Calculated properties

At the r²SCAN level, the (4$\bar{3}$$\bar{1}$1) surface plane of Ni$_{21}$Ga$_7$B (space group R$\bar{3}$) (slab: large) shows a ΔE$_{ads}$(H$_2$O) at the r²SCAN level of -0.80 eV, a ΔE$_{ads}$(NH$_3$) at the r²SCAN level of -1.27 eV and an E$_{ads}$(H$_2$O) − E$_{ads}$(NH$_3$) (r2SCAN) of 0.46 eV.
At the r²SCAN level, the (10$\bar{1}$4) surface plane of beta-MoB$_2$ (slab: large) shows a ΔE$_{ads}$(H$_2$O) at the r²SCAN level of -0.65 eV, a ΔE$_{ads}$(NH$_3$) at the r²SCAN level of -0.99 eV and an E$_{ads}$(H$_2$O) − E$_{ads}$(NH$_3$) (r2SCAN) of 0.34 eV.
According to r²SCAN, the (201) surface of MoAg55Al8 (space group P4/mmm) (slab: large) has a ΔE$_{ads}$(H$_2$O) at the r²SCAN level of -0.55 eV, a ΔE$_{ads}$(NH$_3$) at the r²SCAN level of -0.99 eV and an E$_{ads}$(H$_2$O) − E$_{ads}$(NH$_3$) (r2SCAN) of 0.44 eV.
At the r²SCAN level, the (0001) surface plane of Mn$_2$Co$_{12}$Ir$_{12}$B (space group P3) (slab: large) shows a ΔE$_{ads}$(H$_2$O) at the r²SCAN level of -0.62 eV, a ΔE$_{ads}$(NH$_3$) at the r²SCAN level of -1.02 eV and an E$_{ads}$(H$_2$O) − E$_{ads}$(NH$_3$) (r2SCAN) of 0.40 eV.
According to r²SCAN, the (011) surface of RhIrSi2 (space group P21/m) (slab: large) has a ΔE$_{ads}$(H$_2$O) at the r²SCAN level of -0.70 eV, a ΔE$_{ads}$(NH$_3$) at the r²SCAN level of -1.16 eV and an E$_{ads}$(H$_2$O) − E$_{ads}$(NH$_3$) (r2SCAN) of 0.46 eV.
According to r²SCAN, the (01$\bar{1}$2) surface plane of L11 PtCu (slab: large) has a ΔE$_{ads}$(H$_2$O) at the r²SCAN level of -0.36 eV.
According to r²SCAN, the (001) surface of W3Ni2Ir3 (space group Amm2) (slab: large) has a ΔE$_{ads}$(H$_2$O) at the r²SCAN level of -0.69 eV.
According to r²SCAN, the (001) surface plane of Co$_3$Ni (space group P4/nmm) (slab: large) has a ΔE$_{ads}$(H$_2$O) at the r²SCAN level of -0.55 eV, a ΔE$_{ads}$(NH$_3$) at the r²SCAN level of -0.94 eV and an E$_{ads}$(H$_2$O) − E$_{ads}$(NH$_3$) (r2SCAN) of 0.39 eV.
At the r²SCAN level, the (001) surface plane of Ni$_3$Pt$_7$B (space group Cmcm) (slab: large) shows a ΔE$_{ads}$(H$_2$O) at the r²SCAN level of -0.51 eV.
According to r²SCAN, the (001) surface plane of IrCu$_3$ (space group P4/nmm) (slab: large) has a ΔE$_{ads}$(H$_2$O) at the r²SCAN level of -0.43 eV, a ΔE$_{ads}$(NH$_3$) at the r²SCAN level of -0.72 eV and an E$_{ads}$(H$_2$O) − E$_{ads}$(NH$_3$) (r2SCAN) of 0.30 eV.
According to r²SCAN, the (31-3) surface of WNi9Pt2 (space group C2/m) (slab: large) has a ΔE$_{ads}$(H$_2$O) at the r²SCAN level of -0.82 eV, a ΔE$_{ads}$(NH$_3$) at the r²SCAN level of -1.28 eV and an E$_{ads}$(H$_2$O) − E$_{ads}$(NH$_3$) (r2SCAN) of 0.46 eV.
According to r²SCAN, the (101) surface of RhPt5Ge2 (space group I422) (slab: large) has a ΔE$_{ads}$(H$_2$O) at the r²SCAN level of -0.53 eV, a ΔE$_{ads}$(NH$_3$) at the r²SCAN level of -1.04 eV and an E$_{ads}$(H$_2$O) − E$_{ads}$(NH$_3$) (r2SCAN) of 0.52 eV.